{"formula": "In-on-Hf substitutional defect near the amorphous HfO2/amorphous In3GaZn2O8 heterointerface", "case": "5.7 Å from interface 1 in a-HfO2, coordinated by 6 O", "xc": "HSE06 hybrid DFT", "remark": "one site in one model; shallow levels aren't counted", "Fermi-level-independent charge state in the band gap of amorphous In3GaZn2O8 [e]": -1}